Crystal; System; Functional; Remark; Quadrupole coupling C_Q of ¹¹⁵In [MHz]
amorphous InGaZnO4 of low density (4.75 g/cm³); In atom (bonded to 5 O at 2.05 to 2.24 Å), defect-free, quenched sample 5; HSE06 on r2SCAN geometries; "such values missed their lab check, which had only other elements; a learned potential made the glass; the sign means little, as η is near 1"; 242